First-principles data

* amorphous InGaZnO4, O atom (bonded to 1 Ga and 2 Zn; 2.13 Å from the defect) at interstitial H (charge -1; as a hydroxyl; nearest metals Zn at 2.4 Å, Zn at 2.6 Å, In at 2.8 Å, In at 2.8 Å and In at 2.9 Å): r²SCAN (remark: not checked against measurements; a learned potential made the glass; it may ionize in a larger cell; metals trap two of the electrons, and in HSE06 such forms are almost never as stable as charge +1; without the cell's charged background, about 0.2 eV higher per unit of positive charge; with the core hole its sign may differ) O 1s binding energy shift in the initial-state approximation, relative to the O mean in the pristine film -0.22 eV, initial-state O 1s core-level binding energy shift relative to the same atom in the defect-free structure 0.36 eV
* amorphous SiO2 with 4.1 OH per nm², reaction O-H* + Mo(PhEt)2 → O-Mo(PhEt)(PhEt·H)* (Mo(PhEt)2 = bis(ethylbenzene)molybdenum) at a full inhibitor layer of butylphosphonic acid (bound by BuPO3H2 + OH* → PC4H10O3* + H2O; 3.4 per nm²), less one molecule per cell,, 1.45 nm² cell: r2SCAN+rVV10 (remark: not checked against measurements; a spectator ligand has slipped on or left its metal; one patch of a glass that a learned potential made; the slab has a lower form) final-state energy with products adsorbed, relative to reactants at infinite separation 0.12 eV